With HSE06 at r²SCAN's lattice, we obtain for the vacancy-H pair (V_O–Hᵢ) in ordered Hf₀.₅Zr₀.₅O₂ (Pc, monoclinic) (polar orthorhombic phase, Hf and Zr in alternate (001) planes, charge -2, at a 3-fold site of O, C1 symmetry, local vibrational mode: the highest of 2) a wave number within the harmonic approximation of 1573 cm-1.
Calculations on wurtzite-structure Ga₀.₇₅Sc₀.₂₅N with 8.33% of its cation sites occupied by B (stress-free, one quasi-random Ga32Sc12B4N48 cell, uniform polarization reversal through the layered hexagonal structure) with DFT (r2SCAN) (remark: the same calculation in r2SCAN+rVV10 missed its lab check; real films switch at far lower fields) yield an intrinsic Ec from the steepest slope of the path (forward) of 24.2 MV/cm and an Ec (intrinsic, max. path slope, backward) of 27.6 MV/cm.
With rev-vdW-DF2//r²SCAN+rVV10, we obtain for the etch step (*O)3SiCl + H2O(g) → (*O)2SiCl(OH) + *OH (H2O breaking the Si-O back bond) on (101) surface of α-cristobalite SiO₂ with a single-silanol density of 4.9 nm⁻² (1.63 nm² cell) (remark: not checked against measurements) an energy change on adsorption of the intact reactant (negative if bound) of -0.61 eV, a reaction energy from separated reactants to product of -0.04 eV and a reaction energy ΔE at the best site identified (product minus isolated reactants) of -0.13 eV.
Calculations on one impact of a neutral 5 eV Ar atom on C(0001) (graphite) (incident at 60° from the normal, on a line that passes 1.38 Å from C at the top and 1.31 Å from C at the top, slab at 0 K, depths below the host's highest atom, negative above it) with r²SCAN molecular dynamics (remark: one trajectory, not a mean) yield a projectile depth at 88.4 fs of -2.38 Å, a projectile depth at 119.6 fs of -2.82 Å, a projectile depth at 135.2 fs of -3.07 Å, a projectile depth at 150.7 fs of -3.33 Å and a projectile depth at 181.9 fs of -3.86 Å.